Calculated properties

crystal, symmetry, system, method, remark, result
palmierite-type barium orthovanadate, -, H_i, HSE06, -, (+/0) level relative to the valence band maximum 3.70 eV; (+/0) level's depth below the conduction band minimum 1.68 eV
CrB-type YCo, -, "(010)-oriented surface, Y termination above Co", r2SCAN, -, surface energy per unit area 0.79 J m-2
CdI2-type zirconium ditelluride, -, "(0001)-oriented surface, Te termination above Zr", r²SCAN+rVV10, -, vertical relaxation of surface tellurium (negative towards the centre of the slab) 0.02 Å
Hf2TiPd4As4, Pm, "(100) surface, ending in Pd over As, As, Pd, Hf, Hf, Pd, As, As, Pd and Ti", r2SCAN, -, E_vac − EF 5.01 eV
calcium yttrium zirconium oxide CaY2ZrO6, R3, Y_Zr, r²SCAN with HSE06 band edges, further charges may be stable, ZPL (e⁻ capture at q = 0) 5.03 eV; E_rel (e⁻ capture at q = 0) 1.18 eV; average phonon energy for electron capture in charge state 0 53 meV; lower limit of the Huang-Rhys parameter for electron capture at q = 0 22.4; classical barrier for nonradiative electron capture in the 0 charge state 3.14 eV; photoluminescence peak energy for radiative recombination of a conduction-band electron with the defect in charge state 0 3.85 eV
orthorhombic MgB12C2, -, "V_Mg, at the chemical potential limit most favorable to the defect", r²SCAN with HSE06 band edges, -, defect formation enthalpy with the Fermi energy at midgap 0.43 eV
Cd4Te3Se, Pmm2, "V_Se, at the chemical potential limit most favorable to the defect", r²SCAN+rVV10 with HSE06 band edges, further charges may be stable, "formation energy (charge +2, Fermi level at VBM) 0.12 eV; formation energy (charge +1, Fermi level at VBM) 1.24 eV; formation energy (charge 0, Fermi level at VBM) 1.39 eV"
magnesium cadmium zinc sulfide Mg2CdZnS4, I-42m, "V_Mg, at the chemical potential limit most favorable to the defect", r²SCAN with HSE06 band edges, -, "formation energy (charge -2, Fermi level at VBM) 5.66 eV"
calcium yttrium titanium oxide Ca3YTi4O12, Pm, "(010)-oriented surface, 2 O termination above 2 Ti", r2SCAN, -, E_vac − EF 3.03 eV
beta-gallium oxide, -, (Ge_Ga–Zr_Ga) defect complex, HSE06, -, "pair binding energy ((Ge_Ga-Zr_Ga)^{2+} from Ge_Ga^{+} + Zr_Ga^{+}, isolated defects minus complex) -0.32 eV"
rhombohedral antimony telluride, R-3m, Ta_i, r²SCAN+rVV10 with HSE06 band edges, -, N_unpaired (q = +3) 0.00; N_unpaired (q = +2) 1
yttrium indium oxide Y3InO6, R-3, "Mg_Y, at the chemical potential limit most favorable to the defect", r²SCAN with HSE06 band edges, further charges may be stable, "formation energy (charge +1, Fermi level at VBM) 1.56 eV; formation energy (charge 0, Fermi level at VBM) 2.33 eV; formation energy (charge -1, Fermi level at VBM) 3.52 eV"
ZnSe, -, "Mn migration by the interstitial mechanism, zinc-blende, charge +2, unpaired electrons: 5", RPA+ on r²SCAN's orbitals, this method missed its lab check, migration barrier in all three dimensions 0.75 eV
cubic indium oxide, -, (Mo_In–H_i) defect complex, HSE06, -, "pair binding energy ((Mo_In-H_i)^{4+} from Mo_In^{3+} + H_i^{+}, isolated defects minus complex) -0.84 eV; pair binding energy ((Mo_In-H_i)^{3+} from Mo_In^{2+} + H_i^{+}, isolated defects minus complex) -0.58 eV; pair binding energy ((Mo_In-H_i)^{2+} from Mo_In^{+} + H_i^{+}, isolated defects minus complex) -0.26 eV"
strontium calcium telluride Sr5CaTe6, C2/m, "(10-1)-oriented surface, Sr5CaTe6 termination above Sr5CaTe6", r²SCAN+rVV10, -, mean in-plane tensile surface stress 0.6 N/m
magnesium cadmium telluride MgCd4Te5, R3m, "(11-20)-oriented surface, MgCd4Te5 termination above MgCd4Te5", r²SCAN+rVV10, -, mean in-plane tensile surface stress 0.3 N/m
GaAl3N4, P-43m, "(110) surface, ending in GaAlN2 over Al2N2, from the bulk band edges", HSE06, -, ionization potential 6.86 eV
rubidium strontium thorium sulfide Rb2SrThS4, P2/m, Y_Th, r²SCAN+rVV10 with HSE06 band edges, -, N_unpaired (q = +1) 0.00; N_unpaired (q = 0) 1; N_unpaired (q = -1) 0.00
V3Sn intermetallic, Pm-3n, "(100)-oriented surface, V2Sn termination above V", r2SCAN, -, E_vac − EF 4.34 eV
hexagonal lanthanum oxide, P-3m1, (Y_La–V_La) defect complex, PBE0, the host may rearrange around Y_La–v_La(0); the host may rearrange around v_La(0), "pair binding energy ((Y_La-V_La)^{0} from Y_La^{0} + V_La^{0}, isolated defects minus complex) 0.24 eV"
beryllium diphosphide, P4_12_12, "V_P^{0}, P-rich growth, Wyckoff site 8b at x = 0.01, y = 0.98, z = 0.63", r2SCAN, -, energy of formation 3.32 eV
calcium aluminum telluride CaAl2Te4, P4/nbm, Al_i, r²SCAN+rVV10 with HSE06 band edges, further charges may be stable, luminescence band width at 300 K for capture of an electron by the defect with charge +2 0.37 eV
zirconium cobalt phosphide Zr2Co12P7, P-6, "(11-20)-oriented surface, Zr (out of Zr2P) termination above CoP and P and, on the other side, Co termination above ZrP (out of Zr2P), Co, CoP and CoP", r2SCAN, -, averaged surface energy E_surf 2.32 J m-2; tensile surface stress averaged over both faces and all in-plane directions 0.1 N/m
chalcopyrite copper gallium sulfide, -, Co_Cu, r²SCAN with HSE06 band edges, -, N_unpaired (q = +1) 3; N_unpaired (q = 0) 2